Computed values

| formula | symmetry | method | electronic dielectric constant | refractive index n | optical birefringence | normal-incidence reflectivity from ε_∞ | electronic part of the polarisability (α_el) [Å³ per formula unit] |
|---|---|---|---|---|---|---|---|
| NiRh₂O₄ | #141 | HSE06 | 6.20 | 2.49 | 0.004 | 0.182 | 11.7 |
| ZnGaCrO4 | Imma | HSE06 | 4.00 | 2.00 | 0.051 | 0.111 | 8.64 |
| Cu₂Mg(PO₄)₂ | #1 | HSE06 | 3.04 | 1.74 | 0.109 | 0.074 | 13.8 |
| YCoTeO6 | P-31c | HSE06 | 4.03 | 2.01 | 0.187 | 0.112 | 12.8 |